According to WC, Zn2AlBiO6 (space group R3) has a theoretical lowest direct band-gap energy E_dir of 1.075 eV.